Computed values

* Ag1 As3 H2 Mn3 O12 in #15: HSE06 max abs(m) in Mn atomic spheres 4.31 μ_B
* Cu2GaAlO2(AsO4)2 in P21: HSE06 max abs(m) in Cu atomic spheres 0.77 μ_B
* Ge1 O4 V1 in #65: HSE06 max abs(m) in V atomic spheres 0.79 μ_B
* As2 Fe1 O7 Rb1 in #2: HSE06 max abs(m) in Fe atomic spheres 4.10 μ_B
* K3Sc3PaS8 in R-3m: HSE06 max abs(m) in Pa atomic spheres 0.89 μ_B
* Cu1 O5 Se1 in #19: HSE06 max abs(m) in Cu atomic spheres 0.63 μ_B, max abs(m) in O atomic spheres 0.59 μ_B
* Ag1 Cl5 Mn1 Rb1 in #15: HSE06 max abs(m) in Mn atomic spheres 4.31 μ_B, max abs(m) in Ag atomic spheres 0.35 μ_B, max abs(m) in Cl atomic spheres 0.10 μ_B
* Li4 O6 Pd1 Sb1 in #5: HSE06 max abs(m) in Pd atomic spheres 0.57 μ_B, max abs(m) in O atomic spheres 0.10 μ_B